{"formula": "amorphous 29.9Al2O3–50.6SiO2–19.5HfO2 (mol%)", "xc": "r2SCAN with HSE06's shift", "remark": "a learned potential made the glass", "theoretical Tauc gap [eV]": 6.15, "refractive index at 633 nm": 1.652}
{"formula": "amorphous 35.1In2O3–48.6SnO2–16.2GeO2 (mol%)", "xc": "r²SCAN", "remark": "a learned potential made the glass", "static dielectric constant": 14.9}
{"formula": "amorphous Ge32As5Se63", "xc": "r²SCAN", "remark": "a learned potential made the glass", "static dielectric constant": 9.39}
{"formula": "amorphous Ge21As13Se66", "xc": "r2SCAN with HSE06's shift", "remark": "a learned potential made the glass; this method failed a lab check: Tauc gap, between like materials", "theoretical Tauc gap [eV]": 1.71}
{"formula": "amorphous Hf62La38 oxynitride with 27% N", "xc": "r2SCAN+rVV10", "remark": "a learned potential made the glass", "density [g/cm³]": 8.244, "Young's modulus [GPa]": 124, "mean coordination of the cations": 6.24, "mean bond length [Å]": 2.290, "formation energy [eV/atom]": -3.16}
{"formula": "amorphous Si68N32 (ρ = 2.447 g/cm³)", "xc": "r2SCAN+rVV10", "remark": "a learned potential made the glass", "Young's modulus [GPa]": 149, "mean coordination": 3.67, "mean bond length [Å]": 2.065, "formation energy [eV/atom]": -0.407, "pressure [GPa]": -4.3}
{"formula": "amorphous 37.9Nb2O5–62.1BaO (mol%)", "xc": "r2SCAN+rVV10", "remark": "a learned potential made the glass", "density [g/cm³]": 5.050, "Young's modulus [GPa]": 51.5, "mean coordination of the cations": 6.55, "mean bond length [Å]": 2.416, "formation energy [eV/atom]": -3.12}
{"formula": "amorphous Zr36La28Y19Hf17 oxide", "xc": "r²SCAN", "remark": "a learned potential made the glass", "static dielectric constant": 23.8}
{"formula": "amorphous Ge5Se50Te45", "xc": "r²SCAN", "remark": "a learned potential made the glass", "static dielectric constant": 22.2}
{"formula": "amorphous 66In2O3–34Ga2O3 (mol%)", "xc": "r²SCAN", "remark": "a learned potential made the glass", "static dielectric constant": 14.8}
{"formula": "amorphous Ge30Ga15Se55", "xc": "r²SCAN", "remark": "a learned potential made the glass", "static dielectric constant": 15.4}
{"formula": "amorphous Ga13Sn11In9Se67", "xc": "r²SCAN", "remark": "a learned potential made the glass", "static dielectric constant": 15.3}
{"formula": "amorphous Ge28Se37Te35", "xc": "r2SCAN+rVV10", "remark": "a learned potential made the glass", "density [g/cm³]": 4.744, "Young's modulus [GPa]": 16.9, "mean coordination": 2.60, "mean bond length [Å]": 2.512, "formation energy [eV/atom]": -0.0776}
{"formula": "amorphous 27.4In2O3–51SnO2–21.7ZrO2 (mol%)", "xc": "r²SCAN", "remark": "a learned potential made the glass", "static dielectric constant": 17.2}
{"formula": "amorphous Hf0.7Al0.3O1.084N0.51", "xc": "r2SCAN+rVV10", "remark": "a learned potential made the glass", "density [g/cm³]": 8.340, "Young's modulus [GPa]": 166, "mean coordination of the cations": 5.58, "mean bond length [Å]": 2.061, "formation energy [eV/atom]": -2.90}
{"formula": "amorphous Ge33Si8S30Se29", "xc": "r2SCAN with HSE06's shift", "remark": "a learned potential made the glass", "refractive index at 1550 nm": 2.587}
{"formula": "amorphous Sb41Ge29Te30", "xc": "r2SCAN with HSE06's shift", "remark": "a learned potential made the glass", "refractive index at 1550 nm": 5.566}
{"formula": "amorphous 57.7ZrO2–28.2Al2O3–14.1HfO2 (mol%)", "xc": "r²SCAN", "remark": "a learned potential made the glass", "static dielectric constant": 17.4}
{"formula": "amorphous Si88Ca12 oxynitride with 17% N", "xc": "r²SCAN", "remark": "a learned potential made the glass", "static dielectric constant": 5.72}
{"formula": "amorphous Si39As15Se46", "xc": "r2SCAN with HSE06's shift", "remark": "a learned potential made the glass; this method failed a lab check: Tauc gap, between like materials", "theoretical Tauc gap [eV]": 1.96}
{"formula": "amorphous In55Zn26W19 oxide", "xc": "r²SCAN", "remark": "a learned potential made the glass", "static dielectric constant": 16.1}
{"formula": "amorphous 77.5SnO2–11In2O3–4.6Al2O3–6.9ZnO (mol%)", "xc": "r2SCAN+rVV10", "remark": "a learned potential made the glass", "density [g/cm³]": 6.477, "Young's modulus [GPa]": 127, "mean coordination of the cations": 5.75, "mean bond length [Å]": 2.066, "formation energy [eV/atom]": -1.86}
{"formula": "amorphous Ga19Si12Te69", "xc": "r2SCAN+rVV10", "remark": "a learned potential made the glass", "density [g/cm³]": 5.043, "Young's modulus [GPa]": 21.3, "mean coordination": 2.84, "mean bond length [Å]": 2.633, "formation energy [eV/atom]": -0.109}
{"formula": "Ti50Zr50 glass", "xc": "r²SCAN", "remark": "a learned potential made the glass", "density [g/cm³]": 5.682, "mean coordination": 12.1, "mean bond length [Å]": 3.053, "formation energy [eV/atom]": 0.142}
{"formula": "amorphous Si0.5Ca0.32Mg0.18O0.644N0.571", "xc": "r²SCAN", "remark": "a learned potential made the glass", "static dielectric constant": 10.1}
{"formula": "amorphous Sb13Ge11Se76", "xc": "r2SCAN+rVV10", "remark": "a learned potential made the glass", "density [g/cm³]": 4.545, "Young's modulus [GPa]": 14.7, "mean coordination": 2.38, "mean bond length [Å]": 2.461, "formation energy [eV/atom]": -0.0916}
{"formula": "amorphous 62HfO2–15BaO–15ZrO2–8SiO2 (mol%)", "xc": "r²SCAN", "remark": "a learned potential made the glass", "static dielectric constant": 16.4}
{"formula": "amorphous Sn54Zn46 oxide", "xc": "r2SCAN with HSE06's shift", "remark": "a learned potential made the glass", "refractive index at 633 nm": 2.079}
{"formula": "amorphous 49.5B2O3–37.4Al2O3–13.1GeO2 (mol%)", "xc": "r2SCAN+rVV10", "remark": "a learned potential made the glass", "density [g/cm³]": 2.429, "Young's modulus [GPa]": 60.6, "mean coordination of the cations": 3.71, "mean bond length [Å]": 1.612, "formation energy [eV/atom]": -2.70}
{"formula": "amorphous 71.8SnO2–10.5Al2O3–17.7SiO2 (mol%)", "xc": "r2SCAN with HSE06's shift", "remark": "a learned potential made the glass", "theoretical Tauc gap [eV]": 2.78, "refractive index at 633 nm": 1.915}
{"formula": "amorphous 25.5In2O3–35.9SnO2–26.2ZnO–12.4Al2O3 (mol%)", "xc": "r²SCAN", "remark": "a learned potential made the glass", "static dielectric constant": 15.4}
{"formula": "amorphous Si0.75Zr0.25O0.58N0.947", "xc": "r2SCAN with HSE06's shift", "remark": "a learned potential made the glass", "theoretical Tauc gap [eV]": 3.64, "refractive index at 633 nm": 2.069}